Simulation summary

(110) LaYInGa surface in P4mm, No. 99, d_slab = 13.0 Å | HSE06 (remark: doubtful: it includes the strain energy of another functional's geometry) | surface energy γ: 0.94 J/m^2
Sc2ZrIn in I4/mmm, (100) surface, 8.8 Å film | LDA | density of states N(E) averaged over approximately EF ± 0.2 eV: 1.795 states/eV per atom